r2SCAN+rVV10 run on atomic O adsorbed on amorphous Si3N4 with 4.3 F and 4.3 NH per nm², coverage 0.86 per nm² (remark: not checked against measurements; one small patch, and a learned potential made the glass; the surface is metastable, as it has a lower form; a bond of the surface opens) finished: adsorption energy (negative if bound) = -5.60 eV, adsorption energy (against half a free O2 molecule) = -2.76 eV
r2SCAN+rVV10 run on HfCl4 adsorbed on GaAs(110), with one OH on each top Ga and one H on each top As, coverage 0.74 per nm², intact (remark: not checked against measurements; the surface is metastable, as it has a lower form; at best metastable, as a reacted form is lower in r2SCAN+rVV10) finished: adsorption energy (negative if bound) = -1.73 eV
HSE06-D3//r2SCAN+rVV10 run on CHF3 adsorbed on 4H-SiC(0001), with one OH on each top Si atom, coverage 1.02 per nm², intact (remark: not checked against measurements; an idealized termination) finished: adsorption energy (negative if bound) = -0.20 eV
r2SCAN+rVV10 run on MoCl5 adsorbed on amorphous SiO2 with 4.1 F per nm², coverage 0.69 per nm², intact (remark: not checked against measurements; one small patch, and a learned potential made the glass; the surface is metastable, as it has a lower form) finished: adsorption energy (negative if bound) = -0.68 eV
ωB97M-V//r2SCAN+rVV10 run on SiH2 adsorbed on the amorphous Al2O3 surface carrying 7.2 OH per square nanometre, adsorbed as the whole molecule, 0.90 per square nanometre (remark: not checked against measurements; one small patch, and a learned potential made the glass; the surface is metastable, as it has a lower form; at best metastable, as a reacted form is lower in r2SCAN+rVV10; a bond of the surface opens) finished: adsorption energy (negative if bound) = -2.06 eV
r2SCAN+rVV10//rev-vdW-DF2 run on (CH3)2NNH2/Ru(0001) (remark: the same calculation in rev-vdW-DF2 missed its lab check) finished: adsorption energy (negative if bound) = -2.06 eV, formation energy (against CH4(g), NH3(g) and H2(g)) = 1.69 eV
vdW-DF2 run on CF2 adsorption on TiN(111) carrying a complete O overlayer in the positions of the next N plane, adsorbed as the whole molecule, 1.08 per square nanometre (remark: not checked against measurements; an idealized termination) finished: adsorption energy (negative if bound) = -0.33 eV
r2SCAN+rVV10 run on NiCp2 adsorbed on amorphous HfO2 with 6.7 OH per nm², adsorbed as the whole molecule, 0.84 per square nanometre (remark: not checked against measurements; one small patch, and a learned potential made the glass) finished: adsorption energy (negative if bound) = -1.03 eV
RPA+rSE@PBEsol//r2SCAN+rVV10 run on clean p(2×2) Si(100) with tilted (buckled) surface dimers and adsorbed ZrCl4, adsorbed as the whole molecule, 0.85 per square nanometre (remark: not checked against measurements; partly dissociated, with a bond stretched by over 18%; at best metastable, as a reacted form is lower in r2SCAN+rVV10) finished: adsorption energy (negative if bound) = -1.79 eV
r2SCAN+rVV10//rev-vdW-DF2 run on SiI2 adsorbed on Co/Si-terminated CoSi2(110) (remark: the same calculation in rev-vdW-DF2 missed its lab check; an adsorbate has partly split) finished: adsorption energy (negative if bound) = -2.99 eV, formation energy (against HI(g), SiH4(g) and H2(g)) = -2.81 eV
r2SCAN+rVV10 run on Cr(CO)6 adsorbed on hydroxylated anatase TiO2(001), with 4.7 terminal OH per nm², coverage 0.78 per nm², intact (remark: not checked against measurements; the real surface's reconstruction is left out) finished: adsorption energy (negative if bound) = -0.55 eV
HSE06-D3//r2SCAN+rVV10 run on SiPh(OMe)3 adsorbed on bare α-MoO3(010), adsorbed as the whole molecule, 0.77 per square nanometre (remark: not checked against measurements) finished: adsorption energy (negative if bound) = -0.69 eV
r2SCAN+rVV10//rev-vdW-DF2 run on O2 on EtCp-precovered Ir(111) (1.2 EtCp/nm²), A = 1.61 nm² (remark: the same calculation in rev-vdW-DF2 missed its lab check on clean surfaces) finished: adsorption energy (negative if bound) = -1.70 eV
HSE06-D3//r2SCAN+rVV10 run on Br2 on a free-standing MoS2 monolayer, adsorbed as the whole molecule, 0.72 per square nanometre (remark: not checked against measurements) finished: adsorption energy (negative if bound) = -0.46 eV
RPBE//rev-vdW-DF2 run on N2 adsorbed on the Si-terminated NbSi2(10-12) surface (remark: the same calculation in rev-vdW-DF2 missed its lab check) finished: adsorption energy (negative if bound) = -0.04 eV, formation energy (against NH3(g) and H2(g)) = 1.57 eV
r2SCAN+rVV10 run on atomic F adsorbed on GaN(0001), with NH2 on three in four of the top Ga atoms and NH3 on the rest, areal density of adsorbates: 0.95 nm⁻² (remark: not checked against measurements; the slab has an unscreened polarization field; at best metastable, as a reacted form is lower in r2SCAN+rVV10) finished: adsorption energy (negative if bound) = -2.11 eV, adsorption energy (against half a free F2 molecule) = -1.25 eV
r2SCAN+rVV10 run on BMe3 adsorbed on bare NiSi(010), in the setting Pnma, whose b is the shortest axis, adsorbed as the whole molecule, 0.89 per square nanometre (remark: not checked against measurements; the thin slab distorts; the surface is metastable, as it has a lower form) finished: adsorption energy (negative if bound) = -0.66 eV
RPBE//rev-vdW-DF2 run on TiI3 on the Si-terminated (021) facet of TiSi2 in the C49 structure (axis convention a < c < b) (remark: the same calculation in rev-vdW-DF2 missed its lab check) finished: adsorption energy (negative if bound) = -1.33 eV, formation energy (against Ti(s), HI(g) and H2(g)) = -3.93 eV
rev-vdW-DF2//r2SCAN+rVV10 run on clean p(2×2) Ge(100) with tilted (buckled) surface dimers and adsorbed WF6, adsorbed as the whole molecule, 0.78 per square nanometre (remark: the same calculation in r2SCAN+rVV10 missed its lab check; partly dissociated, with a bond stretched by over 18%) finished: adsorption energy (negative if bound) = -0.36 eV
r2SCAN+rVV10 run on HCl on Mo(110) with one threefold-hollow O per two surface Mo atoms in a (2×1) arrangement, adsorbed as the whole molecule, 0.89 per square nanometre (remark: not checked against measurements; at best metastable, as a reacted form is lower in r2SCAN+rVV10) finished: adsorption energy (negative if bound) = -0.42 eV
r2SCAN+rVV10 run on SiHMe3 adsorbed on Si0.5Ge0.5(100)-(2×1), with one H on each dimer atom, adsorbed as the whole molecule, 0.82 per square nanometre (remark: not checked against measurements; one random arrangement of the alloy) finished: adsorption energy (negative if bound) = -0.31 eV
rev-vdW-DF2//r2SCAN+rVV10 run on WF6 on a free-standing WS2 monolayer, adsorbed as the whole molecule, 0.72 per square nanometre (remark: not checked against measurements) finished: adsorption energy (negative if bound) = -0.23 eV
RPBE-D3//r2SCAN+rVV10 run on hexafluorobutadiene adsorbed on fluorinated wurtzite ZnO(10-10), with 11.9 F per nm², adsorbed as the whole molecule, 0.75 per square nanometre (remark: not checked against measurements; the surface is metastable, as it has a lower form; a bond of the surface opens) finished: adsorption energy (negative if bound) = 0.09 eV
RPBE-D3//r2SCAN+rVV10 run on RuCp2 adsorbed on diamond(100)-(2×1), with one H on each dimer atom, adsorbed as the whole molecule, 0.99 per square nanometre (remark: not checked against measurements) finished: adsorption energy (negative if bound) = -0.46 eV